First-principles data

the reaction CH3CH(CH3)OH* → CH3CH(CH2)OH* + H* on Mo(110) | optB88-vdW//rev-vdW-DF2 (remark: the same calculation in rev-vdW-DF2 missed its lab check) | activation barrier from the adsorbed reactant: 0.77 eV | energy of the transition state relative to the gas-phase reactant: -0.31 eV
the reaction SiH2CH3* → SiHCH3* + H* on Ru(0001) | r2SCAN+rVV10//rev-vdW-DF2 (remark: the same calculation in rev-vdW-DF2 missed its lab check; a bond is so stretched that an adsorbate may be little more than its pieces) | activation barrier from the adsorbed reactant: 0.18 eV